{"compound": "nitrogen incorporated in place of oxygen in a low-density amorphous InGaZnO₄ network (mass density 5.24 g/cm³)", "system": "O site originally coordinated by Ga (1.82 Å), Zn (1.90 Å) and In (2.11 Å)", "method": "DD-PBE0", "remark": "a learned potential made the glass; not checked against measurements, and a related check on crystals missed; a single hole may be bound too weakly; one site in one model", "transition level below conduction band (+1/0) [eV]": 2.16, "transition level above valence band (+1/0) [eV]": 1.76}